With binary-encounter-Bethe (BEB) theory on G0W0 levels//ωB97X-D3(BJ), we obtain for gaseous C3H6 (name: propene) (remark: not checked against measurements) a Maxwellian EII rate coefficient at kT_e = 2 eV of 1.7e-16 m³/s, a Maxwellian EII rate coefficient at kT_e = 3 eV of 1.5e-15 m³/s, a Maxwellian EII rate coefficient at kT_e = 5 eV of 1e-14 m³/s and a Maxwellian EII rate coefficient at kT_e = 10 eV of 5.6e-14 m³/s.
With binary-encounter-Bethe (BEB) theory on G0W0 levels//ωB97X-D3(BJ), we obtain for gaseous BCl2(StBu) (name: (tert-butanethiolato)dichloroborane) (remark: not checked against measurements) a Maxwellian EII rate coefficient at kT_e = 2 eV of 4.7e-16 m³/s, a Maxwellian EII rate coefficient at kT_e = 3 eV of 4.3e-15 m³/s, a Maxwellian EII rate coefficient at kT_e = 5 eV of 3e-14 m³/s and a Maxwellian EII rate coefficient at kT_e = 10 eV of 1.6e-13 m³/s.
With binary-encounter-Bethe (BEB) theory on G0W0 levels//ωB97X-D3(BJ), we obtain for gaseous CF3CH2CHF2 (name: 1,1,1,3,3-pentafluoropropane) (remark: not checked against measurements) a Maxwellian EII rate coefficient at kT_e = 2 eV of 2.8e-17 m³/s, a Maxwellian EII rate coefficient at kT_e = 3 eV of 4.7e-16 m³/s, a Maxwellian EII rate coefficient at kT_e = 5 eV of 5.5e-15 m³/s and a Maxwellian EII rate coefficient at kT_e = 10 eV of 4.6e-14 m³/s.
Calculations on gaseous CFBr2 (name: dibromofluoromethyl radical) with binary-encounter-Bethe (BEB) theory on G0W0 levels//ωB97X-D3(BJ) (remark: not checked against measurements) yield a Maxwellian EII rate coefficient at kT_e = 2 eV of 2.8e-16 m³/s, a Maxwellian EII rate coefficient at kT_e = 3 eV of 2.3e-15 m³/s, a Maxwellian EII rate coefficient at kT_e = 5 eV of 1.5e-14 m³/s and a Maxwellian EII rate coefficient at kT_e = 10 eV of 7.7e-14 m³/s.
With binary-encounter-Bethe (BEB) theory on G0W0 levels//ωB97X-D3(BJ), we obtain for gaseous Pt(C2H4)(CO)2 (name: dicarbonyl(ethylene)platinum) (remark: not checked against measurements) a Maxwellian EII rate coefficient at kT_e = 2 eV of 6.4e-16 m³/s, a Maxwellian EII rate coefficient at kT_e = 3 eV of 4.5e-15 m³/s, a Maxwellian EII rate coefficient at kT_e = 5 eV of 2.7e-14 m³/s and a Maxwellian EII rate coefficient at kT_e = 10 eV of 1.3e-13 m³/s.
Calculations on gaseous SeO2(OH) (name: hydroxodioxoselenium) with binary-encounter-Bethe (BEB) theory on G0W0 levels//ωB97X-D3(BJ) (remark: not checked against measurements) yield a Maxwellian EII rate coefficient at kT_e = 2 eV of 8e-17 m³/s, a Maxwellian EII rate coefficient at kT_e = 3 eV of 9e-16 m³/s, a Maxwellian EII rate coefficient at kT_e = 5 eV of 7.4e-15 m³/s and a Maxwellian EII rate coefficient at kT_e = 10 eV of 4.6e-14 m³/s.
With binary-encounter-Bethe (BEB) theory on G0W0 levels//ωB97X-D3(BJ), we obtain for gaseous Mg(O2CH)2 (name: bis(formato)magnesium) (remark: not checked against measurements) a Maxwellian EII rate coefficient at kT_e = 2 eV of 1.2e-16 m³/s, a Maxwellian EII rate coefficient at kT_e = 3 eV of 1.3e-15 m³/s, a Maxwellian EII rate coefficient at kT_e = 5 eV of 1.1e-14 m³/s and a Maxwellian EII rate coefficient at kT_e = 10 eV of 6.6e-14 m³/s.
With binary-encounter-Bethe (BEB) theory on G0W0 levels//ωB97X-D3(BJ), we obtain for gaseous ReI3 (name: rhenium triiodide) (remark: not checked against measurements) a Maxwellian EII rate coefficient at kT_e = 2 eV of 1.4e-15 m³/s, a Maxwellian EII rate coefficient at kT_e = 3 eV of 9.3e-15 m³/s, a Maxwellian EII rate coefficient at kT_e = 5 eV of 5e-14 m³/s and a Maxwellian EII rate coefficient at kT_e = 10 eV of 2.1e-13 m³/s.
Calculations on gaseous AlCp (name: (cyclopentadienyl)aluminium) with binary-encounter-Bethe (BEB) theory on G0W0 levels//ωB97X-D3(BJ) (remark: not checked against measurements) yield a Maxwellian EII rate coefficient at kT_e = 2 eV of 1.1e-15 m³/s, a Maxwellian EII rate coefficient at kT_e = 3 eV of 6.6e-15 m³/s, a Maxwellian EII rate coefficient at kT_e = 5 eV of 3.2e-14 m³/s and a Maxwellian EII rate coefficient at kT_e = 10 eV of 1.3e-13 m³/s.
Calculations on gaseous B(SMe)3 (name: tris(methanethiolato)borane) with binary-encounter-Bethe (BEB) theory on G0W0 levels//ωB97X-D3(BJ) (remark: not checked against measurements) yield a Maxwellian EII rate coefficient at kT_e = 2 eV of 9.4e-16 m³/s, a Maxwellian EII rate coefficient at kT_e = 3 eV of 6.7e-15 m³/s, a Maxwellian EII rate coefficient at kT_e = 5 eV of 3.9e-14 m³/s and a Maxwellian EII rate coefficient at kT_e = 10 eV of 1.8e-13 m³/s.
With binary-encounter-Bethe (BEB) theory on Hartree-Fock orbitals with an ωB97M-V threshold, we obtain for gaseous Cu(nacnac)(NCMe) (name: (acetonitrile)(N,N'-dimethyl-2,4-pentanediiminato)copper) (remark: not checked against measurements) a Maxwellian EII rate coefficient at kT_e = 2 eV of 1.5e-15 m³/s, a Maxwellian EII rate coefficient at kT_e = 3 eV of 7.4e-15 m³/s, a Maxwellian EII rate coefficient at kT_e = 5 eV of 3.8e-14 m³/s and a Maxwellian EII rate coefficient at kT_e = 10 eV of 1.8e-13 m³/s.
With binary-encounter-Bethe (BEB) theory on G0W0 levels//ωB97X-D3(BJ), we obtain for gaseous CHCl (name: chloromethylene) (remark: not checked against measurements; a ground state's spin is unsure) a Maxwellian EII rate coefficient at kT_e = 2 eV of 1.5e-16 m³/s, a Maxwellian EII rate coefficient at kT_e = 3 eV of 1.2e-15 m³/s, a Maxwellian EII rate coefficient at kT_e = 5 eV of 7.8e-15 m³/s and a Maxwellian EII rate coefficient at kT_e = 10 eV of 4.1e-14 m³/s.
Calculations on gaseous V(CF3)Cl3 (name: trichloro(trifluoromethyl)vanadium) with binary-encounter-Bethe (BEB) theory on G0W0 levels//ωB97X-D3(BJ) (remark: not checked against measurements) yield a Maxwellian EII rate coefficient at kT_e = 2 eV of 1.9e-16 m³/s, a Maxwellian EII rate coefficient at kT_e = 3 eV of 2.1e-15 m³/s, a Maxwellian EII rate coefficient at kT_e = 5 eV of 1.7e-14 m³/s and a Maxwellian EII rate coefficient at kT_e = 10 eV of 1e-13 m³/s.
Calculations on gaseous SeHI (name: hydridoiodoselenium) with binary-encounter-Bethe (BEB) theory on G0W0 levels//ωB97X-D3(BJ) (remark: not checked against measurements) yield a Maxwellian EII rate coefficient at kT_e = 2 eV of 6.1e-16 m³/s, a Maxwellian EII rate coefficient at kT_e = 3 eV of 4.2e-15 m³/s, a Maxwellian EII rate coefficient at kT_e = 5 eV of 2.3e-14 m³/s and a Maxwellian EII rate coefficient at kT_e = 10 eV of 9.6e-14 m³/s.
With binary-encounter-Bethe (BEB) theory on G0W0 levels//ωB97X-D3(BJ), we obtain for gaseous NiClBr (name: bromochloronickel) (remark: not checked against measurements) a Maxwellian EII rate coefficient at kT_e = 2 eV of 2.1e-16 m³/s, a Maxwellian EII rate coefficient at kT_e = 3 eV of 2e-15 m³/s, a Maxwellian EII rate coefficient at kT_e = 5 eV of 1.4e-14 m³/s and a Maxwellian EII rate coefficient at kT_e = 10 eV of 7.1e-14 m³/s.
With binary-encounter-Bethe (BEB) theory on G0W0 levels//ωB97X-D3(BJ), we obtain for gaseous AgCl(PH3) (name: chloro(phosphine)silver) (remark: not checked against measurements) a Maxwellian EII rate coefficient at kT_e = 2 eV of 5.6e-16 m³/s, a Maxwellian EII rate coefficient at kT_e = 3 eV of 4e-15 m³/s, a Maxwellian EII rate coefficient at kT_e = 5 eV of 2.4e-14 m³/s and a Maxwellian EII rate coefficient at kT_e = 10 eV of 1.1e-13 m³/s.
Calculations on gaseous ZrCp2Cl (name: chlorobis(cyclopentadienyl)zirconium) with binary-encounter-Bethe (BEB) theory on G0W0 levels//ωB97X-D3(BJ) (remark: not checked against measurements) yield a Maxwellian EII rate coefficient at kT_e = 2 eV of 2e-15 m³/s, a Maxwellian EII rate coefficient at kT_e = 3 eV of 1.1e-14 m³/s, a Maxwellian EII rate coefficient at kT_e = 5 eV of 5.8e-14 m³/s and a Maxwellian EII rate coefficient at kT_e = 10 eV of 2.6e-13 m³/s.
With binary-encounter-Bethe (BEB) theory on Hartree-Fock orbitals with an ωB97M-V threshold, we obtain for gaseous IrF (name: iridium monofluoride) (remark: not checked against measurements; its ionization threshold is unsure) a Maxwellian EII rate coefficient at kT_e = 2 eV of 2.3e-16 m³/s, a Maxwellian EII rate coefficient at kT_e = 3 eV of 1.7e-15 m³/s, a Maxwellian EII rate coefficient at kT_e = 5 eV of 1e-14 m³/s and a Maxwellian EII rate coefficient at kT_e = 10 eV of 5e-14 m³/s.
Calculations on gaseous Mg(thd) (name: (2,2,6,6-tetramethyl-3,5-heptanedionato)magnesium) with binary-encounter-Bethe (BEB) theory on G0W0 levels//ωB97X-D3(BJ) (remark: not checked against measurements) yield a Maxwellian EII rate coefficient at kT_e = 2 eV of 2e-15 m³/s, a Maxwellian EII rate coefficient at kT_e = 3 eV of 1.1e-14 m³/s, a Maxwellian EII rate coefficient at kT_e = 5 eV of 5.6e-14 m³/s and a Maxwellian EII rate coefficient at kT_e = 10 eV of 2.6e-13 m³/s.
With binary-encounter-Bethe (BEB) theory on G0W0 levels//ωB97X-D3(BJ), we obtain for gaseous RhCl(OH) (name: chloro(hydroxo)rhodium) (remark: not checked against measurements) a Maxwellian EII rate coefficient at kT_e = 2 eV of 3e-16 m³/s, a Maxwellian EII rate coefficient at kT_e = 3 eV of 2.5e-15 m³/s, a Maxwellian EII rate coefficient at kT_e = 5 eV of 1.6e-14 m³/s and a Maxwellian EII rate coefficient at kT_e = 10 eV of 8.1e-14 m³/s.
Calculations on gaseous ZrFCl (name: chlorofluorozirconium) with binary-encounter-Bethe (BEB) theory on Hartree-Fock orbitals with an ωB97M-V threshold (remark: not checked against measurements; its ionization threshold is unsure) yield a Maxwellian EII rate coefficient at kT_e = 2 eV of 7.8e-16 m³/s, a Maxwellian EII rate coefficient at kT_e = 3 eV of 4e-15 m³/s and a Maxwellian EII rate coefficient at kT_e = 5 eV of 1.9e-14 m³/s.
With binary-encounter-Bethe (BEB) theory on G0W0 levels//ωB97X-D3(BJ), we obtain for gaseous MoH (name: molybdenum monohydride) (remark: not checked against measurements) a Maxwellian EII rate coefficient at kT_e = 2 eV of 9.4e-16 m³/s, a Maxwellian EII rate coefficient at kT_e = 3 eV of 5.1e-15 m³/s, a Maxwellian EII rate coefficient at kT_e = 5 eV of 2.2e-14 m³/s and a Maxwellian EII rate coefficient at kT_e = 10 eV of 8e-14 m³/s.
Calculations on gaseous RuH2(CO)3 (name: tricarbonyldihydridoruthenium) with binary-encounter-Bethe (BEB) theory on Hartree-Fock orbitals with an ωB97M-V threshold (remark: not checked against measurements) yield a Maxwellian EII rate coefficient at kT_e = 2 eV of 2.7e-16 m³/s.
With binary-encounter-Bethe (BEB) theory on G0W0 levels//ωB97X-D3(BJ), we obtain for gaseous TiCpH3 (name: (cyclopentadienyl)trihydridotitanium) (remark: not checked against measurements) a Maxwellian EII rate coefficient at kT_e = 2 eV of 5.6e-16 m³/s, a Maxwellian EII rate coefficient at kT_e = 3 eV of 4.3e-15 m³/s, a Maxwellian EII rate coefficient at kT_e = 5 eV of 2.6e-14 m³/s and a Maxwellian EII rate coefficient at kT_e = 10 eV of 1.3e-13 m³/s.